{"compound": "Zn3FeSn4P16O48", "space_group": "P2", "method": "r2SCAN", "remark": "the magnetic order is undecided", "magnetic moment [μB/atom]": 0.06}